r2SCAN+rVV10 gives the etch step (*Si)2SiF2 + HCl(g) → (*Si)SiClF2 + *SiH (HCl breaking the Si-Si back bond; once the site has reacted with 1 F2) on Si(111), with one F on each top Si atom (1.15 nm² cell) (remark: this method missed its lab check on barriers; an adsorbed atom starts beneath the surface; other bonds change too) a reverse barrier of 1.97 eV.